First-principles data

[ωB97X-D3(BJ)] gaseous MgCl(OH), name: chloro(hydroxo)magnesium: ZPVE = 0.362 eV, smallest harmonic wavenumber = 80 cm^-1, highest harmonic vibrational frequency = 4088 cm^-1